Computed values

1. interface of β-Al₁.₅In₀.₅O₃ with β-Al₀.₂₅Ga₁.₇₅O₃ grown on β-Al₀.₂₅Ga₁.₇₅O₃(010): a dielectric-dependent hybrid with spin–orbit coupling CBO (β-Al₀.₂₅Ga₁.₇₅O₃ relative to β-Al₁.₅In₀.₅O₃) -0.549 eV, calculated band gap E_g of β-Al₁.₅In₀.₅O₃ 6.114 eV, calculated band gap E_g of β-Al₀.₂₅Ga₁.₇₅O₃ 5.310 eV
2. interface of GaSb with In₀.₄₃₇₅Al₀.₅₆₂₅As₀.₆₂₅Sb₀.₃₇₅ grown on GaSb(001): HSE06 with spin–orbit coupling CBO (In₀.₄₃₇₅Al₀.₅₆₂₅As₀.₆₂₅Sb₀.₃₇₅ relative to GaSb) -0.070 eV, VBO (GaSb relative to In₀.₄₃₇₅Al₀.₅₆₂₅As₀.₆₂₅Sb₀.₃₇₅) 0.497 eV, calculated band gap E_g of GaSb 0.589 eV, calculated band gap E_g of In₀.₄₃₇₅Al₀.₅₆₂₅As₀.₆₂₅Sb₀.₃₇₅ 1.017 eV
3. Hg0.5Zn0.5S0.3125Se0.6875/In0.9375Ga0.0625P0.9375Sb0.0625 on InP(110): HSE06 with spin–orbit coupling (remark: this method failed a lab check: barrier for electrons) CBO (In₀.₉₃₇₅Ga₀.₀₆₂₅P₀.₉₃₇₅Sb₀.₀₆₂₅ relative to Hg₀.₅Zn₀.₅S₀.₃₁₂₅Se₀.₆₈₇₅) 0.459 eV
4. interface of SrHfO₃ with PbHf₀.₅Sn₀.₅O₃ grown on PbHf₀.₅Sn₀.₅O₃(001): a dielectric-dependent hybrid with spin–orbit coupling (remark: this method failed a lab check: barrier for electrons) CBO (PbHf₀.₅Sn₀.₅O₃ relative to SrHfO₃) -1.751 eV
5. interface of K₀.₅Na₀.₅NbO₃ with LaScO₃ grown on K₀.₅Na₀.₅NbO₃(001): a dielectric-dependent hybrid with spin–orbit coupling (remark: this method failed a lab check: barrier for electrons) CBO (LaScO₃ relative to K₀.₅Na₀.₅NbO₃) 3.186 eV
6. interface of MgS₀.₃₇₅Se₀.₀₆₂₅Te₀.₅₆₂₅ with Zn₀.₀₆₂₅Cd₀.₉₃₇₅Se₀.₇₅Te₀.₂₅ grown on GaSb(001): HSE06 with spin–orbit coupling CBO (Zn₀.₀₆₂₅Cd₀.₉₃₇₅Se₀.₇₅Te₀.₂₅ relative to MgS₀.₃₇₅Se₀.₀₆₂₅Te₀.₅₆₂₅) -1.332 eV, VBO (MgS₀.₃₇₅Se₀.₀₆₂₅Te₀.₅₆₂₅ relative to Zn₀.₀₆₂₅Cd₀.₉₃₇₅Se₀.₇₅Te₀.₂₅) -0.358 eV, calculated band gap E_g of MgS₀.₃₇₅Se₀.₀₆₂₅Te₀.₅₆₂₅ 2.870 eV, calculated band gap E_g of Zn₀.₀₆₂₅Cd₀.₉₃₇₅Se₀.₇₅Te₀.₂₅ 1.180 eV
7. interface of In₀.₁₈₇₅Al₀.₈₁₂₅P with AlAs₀.₃₇₅P₀.₆₂₅ grown on In₀.₁₈₇₅Al₀.₈₁₂₅P(001): HSE06 with spin–orbit coupling CBO (AlAs₀.₃₇₅P₀.₆₂₅ relative to In₀.₁₈₇₅Al₀.₈₁₂₅P) -0.036 eV, VBO (In₀.₁₈₇₅Al₀.₈₁₂₅P relative to AlAs₀.₃₇₅P₀.₆₂₅) -0.126 eV, calculated band gap E_g of In₀.₁₈₇₅Al₀.₈₁₂₅P 2.236 eV, calculated band gap E_g of AlAs₀.₃₇₅P₀.₆₂₅ 2.073 eV
8. GaSb/In0.0625Al0.0625Ga0.875Sb on InAs(110): HSE06 with spin–orbit coupling CBO (In₀.₀₆₂₅Al₀.₀₆₂₅Ga₀.₈₇₅Sb relative to GaSb) -0.002 eV, VBO (GaSb relative to In₀.₀₆₂₅Al₀.₀₆₂₅Ga₀.₈₇₅Sb) -0.006 eV, calculated band gap E_g of GaSb 0.619 eV, calculated band gap E_g of In₀.₀₆₂₅Al₀.₀₆₂₅Ga₀.₈₇₅Sb 0.611 eV